Computed values

- Eu2FeH6 in Fm-3m: DFT-r2SCAN lowest optical-branch frequency at the BZ center (negative for an imaginary mode) 105.3 cm⁻¹
- Y2LuAlS6 in R3: DFT (LDA) electron band mass 1.06 m₀
- AlBAs2 in P-4m2, -1% biaxial strain in the (100) plane: DFT-HSE06 calculated smallest direct gap 1.157 eV
- Nb3Pd2 in I4/mmm: DFT-r2SCAN (remark: without LO-TO splitting) highest-frequency Γ mode without LO–TO splitting 235 cm⁻¹
- ordered Mg0.25Cd0.5Zn0.25Te in R3m: DFT-PBEsol (remark: without LO-TO splitting) highest-frequency Γ mode without LO–TO splitting 266 cm⁻¹
- HfSnPt2Se8 in P2/m: r2SCAN+rVV10 lowest optical-branch frequency at the BZ center (negative for an imaginary mode) -62.68 cm⁻¹
- NaCd2ScSe3S in Cm: MACE-MPA-0+D3(BJ) (machine-learned potential) enthalpy of formation -0.99 eV atom⁻¹
- cubic Hf3N4 in I-43d, +1.5% uniaxial strain along [110]: HISS (remark: without LO-TO splitting) highest-frequency Γ mode without LO–TO splitting 734 cm⁻¹
- Ba3Ca3Bi2SbH3 in R32: DFT-HSE06 (remark: without LO-TO splitting) highest-frequency Γ mode without LO–TO splitting 773 cm⁻¹
- ordered InP0.75As0.25 in P3m1: GFN1-xTB (tight binding) lowest optical-branch frequency at the BZ center (negative for an imaginary mode) 29.03 cm⁻¹
- MgPb2Sn2Te5 in Imm2: DFT-HSE06 calculated band gap Eg 0.55 eV
- Pd4S in P-421c, +2% uniaxial strain along [110], other dimensions held: DFT-PBEsol electronic DOS in a window of about ±0.2 eV centered on the Fermi energy 0.531 states/eV per atom, E_strained − E_unstrained 4.302 meV/atom, uniaxial stress (tension positive) 4.572 GPa